1. trigonal Si3N4(10-10) covered by orthorhombic AlGaN2(100) [wurtzite (11-20)]: r2SCAN+rVV10 with HSE06 band edges VBO (AlGaN2 − Si3N4) -0.812 eV, CBO (AlGaN2 − Si3N4) -2.57 eV
2. tetragonal CuInSe2(110) covered by antiperovskite K3OI(110), fit 2: r2SCAN+rVV10 with HSE06 band edges VBO (K3OI − CuInSe2) 0.690 eV, CBO (K3OI − CuInSe2) 2.30 eV
3. cubic SiGe(110) covered by tetragonal AgLaOS(001): r2SCAN+rVV10 with HSE06 band edges VBO (AgLaOS − SiGe) -0.282 eV, CBO (AgLaOS − SiGe) 1.10 eV
4. hexagonal AlN(10-10) covered by rhombohedral ZnTiO3(10-14): r2SCAN+rVV10 with HSE06 band edges VBO (ZnTiO3 − AlN) -0.975 eV, CBO (ZnTiO3 − AlN) -1.86 eV
5. orthorhombic LaScO3(001) covered by spinel Mg2GeO4(110): r2SCAN+rVV10 with HSE06 band edges VBO (Mg2GeO4 − LaScO3) -0.502 eV, CBO (Mg2GeO4 − LaScO3) -1.09 eV
6. cubic InSb(110) covered by orthorhombic BeSiN2(010): r2SCAN+rVV10 with HSE06 band edges VBO (BeSiN2 − InSb) -2.39 eV, CBO (BeSiN2 − InSb) 4.02 eV
7. Cmcm NaAlF4(010) on Pnma GdAlO3(100): r2SCAN+rVV10 with HSE06 band edges (remark: 4f levels left out) VBO (NaAlF4 − GdAlO3) -3.57 eV, CBO (NaAlF4 − GdAlO3) -1.11 eV
8. P2/c ScTaO4(010) on R-3m Bi2Se3(0001): r2SCAN+rVV10 with HSE06 band edges VBO (ScTaO4 − Bi2Se3) -2.37 eV, CBO (ScTaO4 − Bi2Se3) 3.21 eV
9. trigonal Te(10-10) covered by hexagonal CdSe(11-20): r2SCAN+rVV10 with HSE06 band edges VBO (CdSe − Te) -1.28 eV, CBO (CdSe − Te) -0.238 eV
10. rock-salt NaH(100) covered by c-BN(110): r2SCAN+rVV10 with HSE06 band edges VBO (BN − NaH) -1.28 eV, CBO (BN − NaH) -0.388 eV
11. orthorhombic AlGaN2(100) [wurtzite (11-20)] covered by cubic Cu3VS4(100): r2SCAN+rVV10 with HSE06 band edges VBO (Cu3VS4 − AlGaN2) 0.0521 eV, CBO (Cu3VS4 − AlGaN2) -2.33 eV
12. trigonal MgCl2(0001) covered by rhombohedral NaRhO2(0001): r2SCAN+rVV10 with HSE06 band edges VBO (NaRhO2 − MgCl2) 5.93 eV, CBO (NaRhO2 − MgCl2) 2.18 eV